At the HISS level, Rb2K2BeAs2 (R-3m) shows an elastic stiffness c44 of 2.44 GPa, a highest Γ-point phonon frequency of the simulation cell of 801.8 cm-1, a ν (Hill average) of 0.340, a polycrystalline longitudinal sound velocity of 3.030 km s⁻¹, a vt (polycrystal) of 1.494 km s⁻¹ and a θD from the mean sound velocity of 150.2 K.
According to MACE-MPA-0 (machine-learned potential), tetragonal MgZr3N4 (I4/mmm) has an elastic stiffness c44 of 129.0 GPa, a ν (Hill average) of 0.235, a polycrystalline longitudinal sound velocity of 7.891 km s⁻¹, a vt (polycrystal) of 4.642 km s⁻¹ and a θD from the mean sound velocity of 672.7 K.
According to PBEsol, MgHfNi2 (Fm-3m) has an elastic stiffness c44 of 72.64 GPa, a ν (Hill average) of 0.316, a polycrystalline longitudinal sound velocity of 4.841 km s⁻¹, a vt (polycrystal) of 2.510 km s⁻¹ and a θD from the mean sound velocity of 343.3 K.
Experiment gives BP (F-43m) a Poisson's ratio of 0.19 and a Debye temperature of 985 K. According to PBEsol, wurtzite boron phosphide (P63mc) has an elastic stiffness c44 of 133.6 GPa, a ν (Hill average) of 0.135, a polycrystalline longitudinal sound velocity of 11.37 km s⁻¹, a vt (polycrystal) of 7.380 km s⁻¹ and a θD from the mean sound velocity of 1066 K.
According to PBEsol, tetragonal K2SrSnS4 (I-42m) has an elastic stiffness c44 of -2.93 GPa.
At the PET-MAD-S 1.6 (machine-learned potential) level, tetragonal TiZn2Ge (P4/mmm) shows an elastic stiffness c44 of 57.40 GPa, a ν (Hill average) of 0.277, a polycrystalline longitudinal sound velocity of 5.016 km s⁻¹, a vt (polycrystal) of 2.787 km s⁻¹ and a θD from the mean sound velocity of 377.3 K.
At the PET-OMat-S+D3(BJ) (machine-learned potential) level, trigonal Sb4Se4Br3Cl (P3m1) shows an elastic stiffness c44 of 7.66 GPa, a highest Γ-point phonon frequency of the simulation cell of 216.5 cm-1, an enthalpy of mixing ΔH_mix from the P3m1 end members SbSeCl and SbSeBr of 0.693 meV/atom and a ν (Hill average) of 0.278.
According to GFN1-xTB (tight binding), Ga5P2As2Sb (I-4m2) has an elastic stiffness c44 of 35.69 GPa, a ν (Hill average) of 0.292, a HV (empirical estimate) of 4.488 GPa, a polycrystalline longitudinal sound velocity of 4.653 km s⁻¹, a vt (polycrystal) of 2.523 km s⁻¹ and a θD from the mean sound velocity of 289.5 K.
According to PET-OMat-S (machine-learned potential), rhombohedral HfMo4 (R-3m) has an elastic stiffness c44 of 97.11 GPa, a ν (Hill average) of 0.328, a polycrystalline longitudinal sound velocity of 5.347 km s⁻¹, a vt (polycrystal) of 2.703 km s⁻¹ and a θD from the mean sound velocity of 353.4 K.
According to SevenNet-0 (machine-learned potential), LuTiSbO6 (P312) has an elastic stiffness c44 of 75.75 GPa, a ν (Hill average) of 0.298, a polycrystalline longitudinal sound velocity of 6.054 km s⁻¹, a vt (polycrystal) of 3.245 km s⁻¹ and a θD from the mean sound velocity of 466.7 K.
According to PET-OMat-S (machine-learned potential), ZrTaNb (I4mm) has an elastic stiffness c44 of 18.63 GPa, a ν (Hill average) of 0.394, a polycrystalline longitudinal sound velocity of 4.025 km s⁻¹, a vt (polycrystal) of 1.685 km s⁻¹ and a θD from the mean sound velocity of 209.4 K.
According to MACE-MPA-0 (machine-learned potential), Sr4ZnO5 (I4/mmm) has an elastic stiffness c44 of 54.04 GPa, a ν (Hill average) of 0.231, a polycrystalline longitudinal sound velocity of 5.543 km s⁻¹, a vt (polycrystal) of 3.280 km s⁻¹ and a θD from the mean sound velocity of 426.0 K.
According to PET-OMAD-S (machine-learned potential), trigonal SrMgCd2Zn2 (P-3m1) has an elastic stiffness c44 of 22.53 GPa, a ν (Hill average) of 0.258, a polycrystalline longitudinal sound velocity of 3.695 km s⁻¹, a vt (polycrystal) of 2.110 km s⁻¹ and a θD from the mean sound velocity of 247.1 K.
According to PET-OMAD-S (machine-learned potential), tetragonal MgCuP (P4/nmm) has an elastic stiffness c44 of 63.98 GPa, a ν (Hill average) of 0.269, a polycrystalline longitudinal sound velocity of 6.011 km s⁻¹, a vt (polycrystal) of 3.378 km s⁻¹ and a θD from the mean sound velocity of 456.3 K.
According to PET-OMat-S+D3(BJ) (machine-learned potential), ScCu2GaO4 (P-3m1) has an elastic stiffness c44 of 16.80 GPa, a ν (Hill average) of 0.364, a polycrystalline longitudinal sound velocity of 6.208 km s⁻¹, a vt (polycrystal) of 2.867 km s⁻¹ and a θD from the mean sound velocity of 420.5 K.
According to rVV10, MgAl2SnO6 (P-3m1) has an elastic stiffness c44 of 44.59 GPa and a ν (Hill average) of 0.231.